Computed values

When a 2D slab of Mo2ReS5Se is calculated with GGA-PBE, the N(E) within ~0.2 eV of E_F is 0.441 states/eV per atom.
When Ta4Ge3C (P-43m) is calculated with LDA, the lowest optical phonon frequency at Γ (imaginary shown as negative) is -67.57 cm-1.